- GaS (space group P63mc), sheet, 1 layer: PBEsol+D3 electron affinity χ 3.70 eV
- Ru3Pt (space group Imm2): DFT-PBEsol (remark: doubtful) mixing energy relative to Ru and Pt in the P63/mmc structure 39.22 meV/atom
- (112̄0)-oriented Al₂GaP₂As surface (space group #156), 5.9 Å film: DFT-PBE surface energy σ 0.81 J/m2
- Si₈CGe₇ (space group #1), neutral antisite silicon on the germanium sublattice (site 2 of 4), 32-atom cell: DFT-r2SCAN mean outward displacement of first-shell atoms from the defect site -0.036 angstrom, maximum host-atom displacement 0.041 angstrom